Simulation summary

Compound & Symmetry & Functional & Result \\
\hline
Na$_2$Ni$_2$RuO$_6$ & No. 12 & r2SCAN+U & magnetic moment 0.00 μB per atom \\
Ba8Ag2Sn & P1 & r2SCAN meta-GGA & volume per atom 47.3 Å^3/atom \\
SrAgZn$_2$Sn & No. 44 & r2SCAN meta-GGA & Bader partial charge averaged over Sr sites 1.40 e; Bader partial charge averaged over Ag sites -0.51 e; Bader partial charge averaged over Zn sites -0.17 e; Bader partial charge averaged over Sn sites -0.55 e \\
ZrIrPtCu & No. 47 & r2SCAN meta-GGA & Bader partial charge averaged over Zr sites 1.84 e; Bader partial charge averaged over Ir sites -0.94 e; Bader partial charge averaged over Pt sites -0.98 e; Bader partial charge averaged over Cu sites 0.09 e \\
BaPd$_2$Ge & No. 59 & r2SCAN meta-GGA & ħω_p (intraband, unscreened) 3.82 eV; lowest principal unscreened plasma frequency 0.92 eV; position of the lowest plasmon resonance 10.08 eV; −Re(ε)/Im(ε) at a wavelength of 633 nm 0.16; solar absorptance α$_s$ (opaque) 45 %; visible light transmission (VLT) through a 10 nm film 40 % \\
C$_4$H$_{12}$N$_4$O$_6$ & No. 15 & r2SCAN+rVV10 & 44 component of the elastic stiffness tensor in Voigt notation 5.4 GPa; 55 component of the elastic stiffness tensor in Voigt notation 4.5 GPa; 66 component of the elastic stiffness tensor in Voigt notation 8.1 GPa; 15 component of the elastic stiffness tensor in Voigt notation 2.4 GPa; 25 component of the elastic stiffness tensor in Voigt notation 2.1 GPa; 35 component of the elastic stiffness tensor in Voigt notation 3.0 GPa \\
LiInGe$_2$O$_6$ & No. 15 & r2SCAN meta-GGA & density-of-states mass of conduction electrons 0.35 m₀; effective DOS N$_c$ (T = 300 K) 5.3e+18 cm^-3; E$_{CB2}$ − E$_{CB1}$ 2.76 eV; effective mass (holes) 2.9 m₀; density-of-states mass m$_d$* for holes 3.3 m₀; valence band effective density of states N$_v$ at 300 K 1.5e+20 cm^-3 \\
Pt$_{12}$GaSn$_3$ & No. 123 & r2SCAN meta-GGA & EFG V$_{zz}$ (Ga) -0.91 ×10²¹ V/m²; gallium electric field gradient (EFG) asymmetry parameter 0.00; absolute value of the nuclear quadrupole coupling constant of gallium 3.75 MHz; max. NQR freq. (Ga) 1.88 MHz \\
FeCoSb$_4$ & No. 10 & r2SCAN meta-GGA & calculated E$_g$ (with SOC) 0.00 eV \\
TlZnAlF$_6$ & No. 74 & r2SCAN meta-GGA & EFG V$_{zz}$ (Al) 1.23 ×10²¹ V/m²; aluminum electric field gradient (EFG) asymmetry parameter 0.05; absolute value of the nuclear quadrupole coupling constant of aluminum 4.37 MHz; max. NQR freq. (Al) 1.31 MHz \\
Ra$_2$NpS$_6$ & No. 137 & r2SCAN+rVV10 & μ$_{0M}$ 0.14 T \\
Sc$_4$Ni$_2$Al & No. 194 & r2SCAN meta-GGA & 11 component of the elastic stiffness tensor in Voigt notation 134 GPa; 12 component of the elastic stiffness tensor in Voigt notation 66.5 GPa; 13 component of the elastic stiffness tensor in Voigt notation 62.3 GPa; 33 component of the elastic stiffness tensor in Voigt notation 146 GPa; 44 component of the elastic stiffness tensor in Voigt notation 36.7 GPa \\